| Crystal | Space group | Case | Functional | Moment within spheres of topmost atoms (V) [μB] |
|---|---|---|---|---|
| SrCaVF6 | P-31c | (10-10) surface, ending in Ca (out of CaVF2) over 2 F, VF2 (out of CaVF2) and 2 F | r2SCAN+U | 2.26 |